compound	symmetry	method	remark	energy of mixing from Li3Cu2O4 and Li3Ag2O4 in the C2/m structure [meV/atom]
Li3CuAgO4	Cm	AM05	doubtful: the cell and its end members may not have kept one structure	18.00